First-principles data

Formula	Symmetry	Case	Theory	Remark	Result
CoSc6Se2	P-62m	-	SevenNet-0 (machine-learned potential)	-	stiffness matrix element C44 31.27 GPa; VRH Poisson's ratio 0.350; longitudinal sound speed in the polycrystalline material 5.126 km s⁻¹; transverse sound velocity vt of the polycrystalline aggregate 2.460 km s⁻¹; elastic-constant Debye temperature TD 305.6 K
Au2SiS2Se	Imm2	-	GGA-PBEsol	-	ΔHf -0.1 eV/atom
corundum-type indium oxide	-	shear strain of +1.5% between the [0001] and [1-100] directions	r2SCAN meta-GGA	doubtful	directionally averaged hole effective mass (harmonic mean) 1.621 mₑ
TiMnAgS4	Imma	+3% (001) biaxial strain	MACE-MPA-0 (machine-learned potential)	-	atomic volume 20 Å3/atom